{"formula": "Ir4 P11 Sn1", "sg": "P1, triclinic", "case": "pair arrangement: intermediate", "xc": "HSE06 hybrid DFT", "theoretical maximum bandgap in the neighbourhood of the Fermi energy [eV]": 0.262, "theoretical energy of the lowest unoccupied state relative to the highest occupied state [eV]": 0.000}
{"formula": "Co1 Pt1 Se4", "sg": "P2/m, monoclinic", "xc": "HSE06 hybrid DFT", "theoretical electronic band gap [eV]": 0.00}
{"formula": "Al3 As3 In2 P2", "sg": "Cm, monoclinic", "case": "tellurium at the phosphorus position (next to 4 Al), 1/6 substitution", "xc": "LAK", "remark": "doubtful: it includes the strain energy of another functional's geometry", "substitution energy [eV]": 1.63}
{"formula": "Co1 Cr3 Nb2", "sg": "R-3m, rhombohedral", "xc": "r2SCAN meta-GGA", "density of states N(E) averaged over approximately EF ± 0.4 eV [states/eV per atom]": 1.305}
{"formula": "perovskite SrIrO3", "sg": "Pnma, orthorhombic", "xc": "SevenNet-l3i5 (machine-learned potential)", "E_form [eV atom⁻¹]": -1.57}
{"formula": "Cu3 Si1(111) surface", "sg": "Pm-3m, cubic", "case": "6.2 Å thin film", "xc": "HSE03", "remark": "doubtful: it includes the strain energy of another functional's geometry", "specific surface energy [J m⁻²]": 0.99}
{"formula": "C2 Hf1 S2 Sc3", "sg": "P3m1, trigonal", "xc": "GGA-PBEsol", "E_form [eV atom⁻¹]": -1.44}
{"formula": "As2 Nb1 Si2 Zr1", "sg": "P4mm, tetragonal", "case": "titanium at the zirconium position, 1/4 substitution", "xc": "r2SCAN meta-GGA", "length of lattice vector a [Å]": 3.536, "unit cell dimension c [Å]": 8.082, "avg. dopant–NN distance (9 neighbors) [Å]": 2.722, "lattice volume change on a per-atom basis [%]": -1.630}
{"formula": "RhCo2Pt", "sg": "I-4m2", "xc": "r2SCAN meta-GGA", "density of states N(E) averaged over approximately EF ± 0.2 eV [states/eV per atom]": 0.775, "average Fermi velocity [10⁵ m/s]": 3.384, "spin polarisation in the vicinity of the Fermi level [%]": -55.94, "maximum site-projected spin moment [Bohr magnetons]": 2.133}
{"formula": "Ga1 In2 Zr1", "sg": "I4/mmm, tetragonal", "case": "neutral zirconium vacancy, 36-atom simulation cell, with respect to the elemental phases", "xc": "HSE06 hybrid DFT", "remark": "doubtful: it includes the strain energy of another functional's geometry", "E_form [eV]": 2.87}
{"formula": "Au1 O1", "sg": "P21/c, monoclinic", "case": "nitrogen at the oxygen position, 1/16 substitution", "xc": "HSE06 hybrid DFT", "length of lattice vector a [Å]": 5.891, "b-axis length [Å]": 3.884, "unit cell dimension c [Å]": 5.584, "avg. dopant–NN distance (3 neighbors) [Å]": 1.961, "lattice volume change on a per-atom basis [%]": 0.667}
{"formula": "Pb2 S3 Sn2 Te1(100) surface", "sg": "P-1, triclinic", "case": "6.9 Å thin film", "xc": "r2SCAN meta-GGA", "remark": "doubtful: the gap is so narrow that the bands may be crossed or inverted", "theoretical electronic band gap [eV]": 0.10}